DFT results

| Crystal | Symmetry | Theory | Fermi-level density of states [per eV per atom] |
|---|---|---|---|
| Mg2Nb2Ir3 | R-3m | DFT (r2SCAN) | 0.32 |
| Y4W2Al3C3 | C2/c | DFT (r2SCAN) | 0.45 |
| YSc2Al3 | P4/mmm | DFT (r2SCAN) | 0.38 |
| Ru5Si3 | P63/mcm | DFT (r2SCAN) | 0.54 |
| Mn3Ni2Pt3 | Immm | DFT (r2SCAN) | 0.35 |
| NiRh4Zn2Ge | P4/mmm | DFT (r2SCAN) | 0.28 |
| Ag2In | I4/mmm | DFT (r2SCAN) | 0.26 |
| WPt14Cu | P4/mmm | DFT (r2SCAN) | 1.09 |
| Y2NbPt3Ge4 | P-4m2 | DFT (r2SCAN) | 0.36 |
| Ir2HfSn | P63/mmc | DFT (r2SCAN) | 0.62 |
| Ba3Pd2Ga3 | Cmcm | DFT (r2SCAN) | 0.68 |
| Ba2Pd8As | Amm2 | DFT (r2SCAN) | 0.46 |
| La2Rh3ZnGe4 | P-4m2 | DFT (r2SCAN) | 0.54 |
| La2RhBi4 | P-4m2 | r2SCAN+rVV10 | 0.82 |
| Au4SnSb3 | Pm-3m | DFT (r2SCAN) | 0.42 |
| Mo2SbSe2 | P21/m | DFT (r2SCAN) | 0.42 |